PBEsol on HSE06 geometries gives Mg on Al's site next to Sc on Al's site in wurtzite AlN [P63mc] (charge 0, spin 1/2, about Cs symmetry, nucleus: Al with 4 N at 1.87 to 1.91 Å, 1.91 Å from the atom with the most spin, mean of 2 alike) (remark: the isotropic part lacks core polarization) a ²⁷Al isotropic hyperfine coupling constant of -15.5 MHz and a ²⁷Al anisotropic hyperfine constant b (A∥ = a + 2b) of 0.63 MHz.
r2SCAN+rVV10 with HSE06 band edges gives C on Mo's site in 2H-MoS2 [P63/mmc] (in the growth that favours it most, with chemical potentials relative to the elements of 0 eV for C and -2.97 eV for Mo) (remark: not checked against measurements) a formation energy at the VBM for charge state +1 of 4.94 eV.
r2SCAN+rVV10 with HSE06 band edges gives a Si dopant on a Bi site in rhombohedral Bi2Se3 [#166] (at the chemical-potential limit giving the lowest formation energy, Δμ(Si) = -0.19 eV, Δμ(Bi) = 0 eV (elemental references)) (remark: not checked against measurements) a formation energy at the VBM for charge state +1 of 0.44 eV, a formation energy at the VBM for charge state -1 of 2.06 eV and a defect formation energy at mid-gap of 0.85 eV.
transition-state theory on r2SCAN+rVV10 predicts that the reaction H2O → OH* + H* (dissociative adsorption) on clean TiN(100) (1.16 nm² simulation cell) (remark: this method missed its lab check on barriers; its electronic state is in doubt) has a base-10 logarithm of the per-site rate (s⁻¹, per free site) of barrier crossing from the gas at 1 Torr and 400 °C of 4.9, a log10(k/s⁻¹) from the adsorbed state at 100 °C of 8.4, a log10(k/s⁻¹) from the adsorbed state at 200 °C of 9.1, a log10(k/s⁻¹) from the adsorbed state at 300 °C of 9.6 and a log10(k/s⁻¹) from the adsorbed state at 400 °C of 10.0.
ωB97M-V//ωB97X-D3(BJ) predicts that the reactant complex of the gas-phase ligand exchange Ir(Me-amd)(CO)2 + SiH2Cl2 → IrCl(CO)2 + SiH2ClN(C(CH3)(NCH3))(CH3) (singlet; Me-amd: N,N'-dimethylacetamidinate) (remark: not checked against measurements) has a 298 K enthalpy referenced to the isolated reactants of -26.8 kJ mol⁻¹.
r2SCAN ΔSCF gives a H–Sc defect pair (H(i)–Sc(Hf)) in ordered Hf0.5Zr0.5O2 [#7] (polar orthorhombic phase, Hf and Zr in alternate (001) planes, charge 0, atom: O with 2 Zr at 2.11 to 2.25 Å, 1 Sc at 2.12 Å and 1 Hf at 2.18 Å, 2.1 Å from the defect) (remark: such values missed their lab check) a ΔEB(O 1s) relative to the same site in the perfect lattice of -0.21 eV, an O 1s core-level binding energy shift relative to the average over O sites in the perfect crystal of 0.02 eV, an O 1s BE shift due to initial-state effects, relative to the same lattice site in the pristine bulk of -0.19 eV and a final-state contribution to the O 1s core-level shift relative to the same site in the perfect crystal of -0.02 eV.
r2SCAN molecular dynamics predicts that a recoiling O atom in Si2N2O (sinoite structure, axes c < b < a, bonded to 2 Si, 200-atom cell at 0 K, kicked along [-0.39 1 -0.21], 48° from pointing at a bonded neighbour, on a line that passes 0.6 Å from the N atom 2.6 Å ahead) has a peak kinetic energy of any non-PKA atom (11.9 eV recoil) of 1.0 eV, a peak kinetic energy of any non-PKA atom (14.3 eV recoil) of 1.4 eV, a peak kinetic energy of any non-PKA atom (17.2 eV recoil) of 2.9 eV, a peak kinetic energy of any non-PKA atom (20.6 eV recoil) of 1.9 eV, a peak kinetic energy of any non-PKA atom (22.6 eV recoil) of 2.1 eV and a peak kinetic energy of any non-PKA atom (24.8 eV recoil) of 2.3 eV.
HSE06 hybrid DFT gives C on Al's site next to Zr on Al's site in α-Al2O3 [R-3c] (charge -1, spin 1/2, about C1 symmetry, nucleus: Al with 6 O at 1.81 to 2.04 Å, 3.13 Å from the atom with the most spin) (remark: this charge is never the stable one) a quadrupole coupling constant CQ(²⁷Al) of 3.82 MHz, an asymmetry parameter η of 0.65, a Voronoi atomic spin population ρ of 0.007 electrons, an integrated s spin density inside the atomic PAW sphere of 0.002 electrons, a PAW-sphere p spin population of the atom of 0.003 electrons and a d-projected spin magnetization within the atom's PAW sphere of 0.001 electrons.
r2SCAN meta-GGA predicts that V_O–F complex near the a-HfO2/a-SiO2 interface (5.5 Å into the a-SiO2 from interface 1) (remark: one site in one model; the same calculation in HSE06 missed its lab check) has a (+1/-1) charge transition level above the a-HfO2 VBM of 3.31 eV.
rev-vdW-DF2 predicts that a bilayer of H-MoSeTe (Se-Mo-Te from the bottom) in AbA CbC stacking (registry given bottom first, anions in caps) (remark: not checked against measurements; sensitive to the choice of valence shells) has a relative energy with respect to AbA BaB stacking of 31.61 meV per unit cell and an interlayer distance between facing atomic planes of 3.396 Å.
HSE06 on r2SCAN+rVV10 geometries predicts that anion-substituted t-phase HfO2 (P42/nmc) with 1.56% N and 1.56% H on anion sites (relaxed lattice, Hf32O62NH simulation cell) (remark: the same calculation in r2SCAN+rVV10 missed its lab check) has an energy relative to the polar o-phase (Pca2_1) of 74.7 meV per formula unit.
r2SCAN+rVV10//rev-vdW-DF2 predicts that the AlClI3* → AlClI2* + I* step on a η2-CuAl(001) slab with Al/Cu termination, Miller indices referred to axes b < c < a (remark: this method puts whole depositions too far uphill) has a reaction energy at infinite separation of the adsorbed species of -0.20 eV.
RPBE predicts that Bi diffusion along the Σ5(310)[001] STGB in fcc Rh (remark: the same calculation in r2SCAN missed its lab check) has an excess energy of Bi on a substitutional site over the most favorable Bi configuration there of 0.00 eV, an energy of the Bi_Rh–v_Rh pair above the most favourable Bi configuration there of 0.43 eV and a ΔE of the Bi interstitial or interstitialcy vs. the most stable Bi configuration there of 0.87 eV.
r2SCAN meta-GGA predicts that an O atom (neighbours Ga at 1.91 Å (which has 5 O), Ga at 2.02 Å (4 O), In at 2.32 Å (6 O), In at 2.35 Å (6 O); 1.75 Å from the defect) at an O vacancy (charge +2; the missing O was bonded to 3 Ga; nearest metals Ga at 1.6 Å, Ga at 2.3 Å, Ga at 3.0 Å, Ga at 3.2 Å and Ga at 3.3 Å) in amorphous phase of In-Ga-Zn-O with 1:4:1 cation stoichiometry (remark: not checked against measurements; a learned potential made the glass; includes a lasting rearrangement of the glass; without the cell's charged background, about 0.2 eV higher per unit of positive charge; with the core hole its sign may differ) has an O 1s XPS binding energy shift (initial-state approximation) referenced to the mean of all O sites in the defect-free film of 0.37 eV and a ΔEB(O 1s, initial state) with respect to the same site in the defect-free cell of 0.75 eV.
PBE0-D3(BJ)/SMD//B3LYP-D4 with no outer waters gives the aqueous conversion of [Ru(C2H3O2)2(H2O)4] (octahedral, singlet, ligand bound by 2 carboxyl O) to [Ru(C2H3O2)2(H2O)3] (octahedral, singlet, ligand bound by 3 carboxyl O) (balanced by liquid water; ligand, in any protonation state: acetate) (remark: not checked against measurements) a standard ΔG at 25 °C of 15.1 kJ mol⁻¹.
LAK with a full core hole on r2SCAN geometries predicts that an O atom (neighbours Zn at 1.98 Å (which has 4 O), In at 2.10 Å (6 O), Zn at 2.11 Å (5 O), In at 2.15 Å (7 O)) in amorphous oxide of In and Zn in the atomic ratio 2:1 (quenched structure 4, no defects, broadening of 1 eV, energy axis shifted so the ZnO peak matches experiment) (remark: not checked against measurements; a learned potential made the glass) has an O K-edge absorption cross section at the 1st of 3 peaks of 1.12 Mb, an O K-edge XAS peak cross-section (peak 2 of 3) of 0.75 Mb and an O K-edge absorption cross section at the 3rd of 3 peaks of 0.49 Mb.